Calculations on orthorhombic Li₂TaN₂F (Pmmn, no. 59) with r²SCAN yield a volume of 10 Å³ per atom.
With r²SCAN, we obtain for hexagonal Ba₃NiRu₂O₉ (P6₃/mmc, no. 194) an energy of formation of -2.1 eV per atom.
Calculations on trigonal NaScTeSe (P3m1, no. 156) with r²SCAN yield an energy of formation of -1.6 eV per atom.
Calculations on monoclinic V₂O₃(OH) (P2₁, no. 4) with r²SCAN+U+rVV10 yield a net moment of 0.4 μB per atom.
With r²SCAN, we obtain for SrB2O3F2 (P21) a volume of 10 Å³ per atom.
With r²SCAN+rVV10, we obtain for trigonal thallium(I) tungstate (P3̄m1, no. 164) a net moment of 0.0 μB per atom.
Calculations on příbramite (CuSbSe2) (Pnma) with HSEsol yield a volume of 23 Å³ per atom.
Calculations on rhombohedral scandium(III) chloride (R3̄, no. 148) with r²SCAN+rVV10 yield a density of 2.46 g/cm³, an energy above competing phases of -741 meV/atom and a cohesive energy of 4.55 eV/atom. In the lab, it shows a density of 2.39 g/cm³ (rhombohedral, 298 K, X-ray density) and a cohesive energy of 4.45 eV per atom (heats of formation).